Within PBEsol, the band of the rock of BH2 bonded to Ge and Si (mixed with the twist of BH2 bonded to Ge and Si; one mode per cell) at the reacting site after the step B2H6(g) → BH3* + BH3(g) (at the two atoms of one dimer (bare Si and bare Ge)) on H/Si(001)-(2×1) (fully covered apart from the reacting sites) (cell area 2.4 nm²) (remark: not checked against measurements; the product may have lower forms; rough, from few k-points) is found to have an IIR per cell (in-plane, x + y) of 180 km/mol.

Within r2SCAN+rVV10, the band of the torsion of OH bonded to Si (mixed with the symmetric N-C stretch of CH3 bonded to N; the higher in wavenumber of 2 such; one mode per cell) at the reacting site after the step O-H* + SiMe2(NMe2)2 → O-SiMe(NMe2)2* + CH4 on a-SiO₂ surface at a coverage of 4.1 OH/nm² (cell area 1.5 nm²) (remark: not checked against measurements; one small patch, and a learned potential made the glass; the product may have lower forms) is found to have an infrared intensity per cell for polarization perpendicular to the surface of 8.0 km/mol.

Within PBEsol, the band of the N-H stretch of weakly hydrogen-bonded NH bonded to two Si (one mode per cell) at the reacting site before the step N-H* + SiH3(NiPr2) → N-SiH3* + HNiPr2 on NH₂/NH-terminated β-Si₃N₄(0001) (6.0 NH₂ nm⁻², 6.0 NH nm⁻²) (cell area 1.5 nm²) (remark: not checked against measurements; rough, from few k-points) is found to have an IIR per cell (in-plane, x + y) of 430 km/mol.

Within PBEsol, the band of the skeletal bend at N bonded to two C and two Hf (mixed with the antisymmetric Hf-N stretch of N bonded to two C and two Hf; skeletal bend at Hf bonded to N and six O; the lower in wavenumber of 2 such; one mode per cell) at the reacting site after the step SiMe3(NMe2) → SiMe3* + NMe2* on HfO₂(1̄11) (monoclinic, clean surface) (cell area 1.3 nm²) (remark: not checked against measurements; the product may have lower forms; less sure, as it couples to atoms that were held) is found to have an infrared intensity per cell for polarization perpendicular to the surface of 4.3 km/mol.